| crystal | case | theory | remark | A_iso(¹¹⁵In) [MHz] | ¹¹⁵In hyperfine interaction along the principal axis of weakest coupling [MHz] | principal value of A(¹¹⁵In) with the second-largest magnitude [MHz] | A_max(¹¹⁵In) (hyperfine principal value of largest magnitude) [MHz] |
|---|---|---|---|---|---|---|---|
| a-In–Ga–Zn–O with cation ratio In:Ga:Zn = 2:3:1 | In atom (neighbours O at 2.09, 2.10, 2.11 and 2.25 Å; nearest metal Ga at 3.24 Å; 2.02 Å from the defect) with the most spin in its sphere at an O vacancy with one H 3.0 Å away (charge 0; as H on metal; the missing O was bonded to 2 In, 1 Ga and 1 Zn; the metals nearest to the vacant site are In at 1.9 Å, In at 2.0 Å, In at 2.6 Å, In at 2.9 Å and In at 3.4 Å) | HSE06 on r²SCAN geometries | not checked against measurements; a learned potential made the glass; the structure isn't a minimum in HSE06; this method's Ga and In couplings were 30 to 70% too small in two measured radicals; the isotropic part lacks core polarization; this form is never the stable one in HSE06 | 2029 | 1978 | 1981 | 2129 |
| a-InGaZnO4 obtained at a quenching rate of 3 K ps⁻¹ | In atom (neighbours O at 2.05, 2.07, 2.18, 2.29 and 2.31 Å; nearest metal Ga at 3.11 Å; 2.08 Å from the defect) at an O vacancy holding one H (charge 0; as H on metal; the missing O was bonded to 1 In, 1 Ga and 2 Zn; nearest metals Ga at 2.0 Å, In at 2.1 Å, Zn at 2.1 Å, Ga at 2.9 Å and Zn at 3.3 Å) | LAK on r²SCAN geometries | not checked against measurements; a learned potential made the glass; the isotropic part lacks core polarization; this form is never the stable one in HSE06 | 601 | 555 | 560 | 687 |